With r²SCAN+rVV10, we obtain for AuCdRbS2 in Pcca, orthorhombic a calculated least direct gap with spin-orbit coupling of 2.60 eV.
Calculations on Rb2Hg2CdSe4 in C2/m with r²SCAN+rVV10 yield a calculated least direct gap with spin-orbit coupling of 1.20 eV.
Calculations on Li4O6SbTl in C2/m, monoclinic with r²SCAN yield a calculated least direct gap with spin-orbit coupling of 2.22 eV.
Calculations on O5SSn in C2/c, monoclinic with r²SCAN yield a calculated least direct gap with spin-orbit coupling of 3.77 eV.
With r²SCAN, we obtain for AuCdO2 in P-1, triclinic a calculated least direct gap with spin-orbit coupling of 1.49 eV.
Calculations on CaLa2Ta2N6 in I4/mmm with r²SCAN yield a calculated least direct gap with spin-orbit coupling of 0.55 eV.
With r²SCAN+rVV10, we obtain for C16H10HgN4S4 in C2, monoclinic a calculated least direct gap with spin-orbit coupling of 2.69 eV.
Calculations on TlAuI6 in P-1 with r²SCAN+rVV10 yield a calculated least direct gap with spin-orbit coupling of 0.80 eV.
With r²SCAN, we obtain for ZnIr2Se4 in Fd-3m a calculated least direct gap with spin-orbit coupling of 0.91 eV.
Calculations on CdCl2I2Rb2 in Ama2, orthorhombic with r²SCAN+rVV10 yield a calculated least direct gap with spin-orbit coupling of 3.65 eV.
Calculations on CdSb (cadmium antimonide) in Pbca, orthorhombic with r²SCAN+rVV10 yield a calculated least direct gap with spin-orbit coupling of 0.57 eV.
With r²SCAN, we obtain for PbThV2O8 in I-4m2 a calculated least direct gap with spin-orbit coupling of 2.94 eV.
Calculations on Na3O2Tl in Pnma, orthorhombic with r²SCAN yield a calculated least direct gap with spin-orbit coupling of 2.60 eV.
With r²SCAN+rVV10, we obtain for BaBiFTe2 in P4/nmm, tetragonal a calculated least direct gap with spin-orbit coupling of 0.39 eV.
Calculations on Na3Ca2PaO6 in C2/m with r²SCAN yield a calculated least direct gap with spin-orbit coupling of 3.64 eV.
Calculations on Pb5O4(SO4) in P21/c with r²SCAN yield a calculated least direct gap with spin-orbit coupling of 2.83 eV.
With r²SCAN+rVV10, we obtain for Li2ThSnSe4 in P2/m a calculated least direct gap with spin-orbit coupling of 1.16 eV.
Calculations on Br6LiPa in C2/m, monoclinic with r²SCAN+rVV10 yield a calculated least direct gap with spin-orbit coupling of 1.99 eV.
Calculations on BaSb2Te4 in Fdd2 with r²SCAN+rVV10 yield a calculated least direct gap with spin-orbit coupling of 1.04 eV.
With r²SCAN+rVV10, we obtain for Ac2Br2MgN2 in I4/mmm, tetragonal a calculated least direct gap with spin-orbit coupling of 1.52 eV.
With r²SCAN+rVV10, we obtain for Cs2Li2Se4Th in C2/m, monoclinic a calculated least direct gap with spin-orbit coupling of 2.51 eV.
With r²SCAN, we obtain for Ca5P6Sn2 in Pbam, orthorhombic a calculated least direct gap with spin-orbit coupling of 0.93 eV.
Calculations on Cu3Ga3Se2Te4 in Cc, monoclinic with r²SCAN+rVV10 yield a calculated least direct gap with spin-orbit coupling of 0.36 eV.
Calculations on Ca2N3Ta in Cmce, orthorhombic with r²SCAN yield a calculated least direct gap with spin-orbit coupling of 2.41 eV.